Simulation summary

Mo5SiSb2 (space group I4/mcm), compare: mixture; LDA against the same mixture; LDA energy relative to the mixture of competing phases: 222 meV/atom
GaZn₂LiO₄ (space group Pc), compare: mixture; LDA against the same mixture; LDA energy relative to the mixture of competing phases: 1 meV/atom
Hf₄NS (space group P6₃/mmc), compare: mixture; LDA against the same mixture; LDA energy relative to the mixture of competing phases: 31 meV/atom
Os₃ErB₂ (space group P6/mmm), compare: mixture; LDA against the same mixture; LDA energy relative to the mixture of competing phases: 15 meV/atom